Al on Zn's site with added H near the interface of amorphous Al2O3 on ZnO(11-20), 2.3 Å into the ZnO from interface 1 by r²SCAN (remark: one site in one model; shallow levels aren't counted) -> q (E_VBM ≤ EF ≤ E_CBM, ZnO) 2 e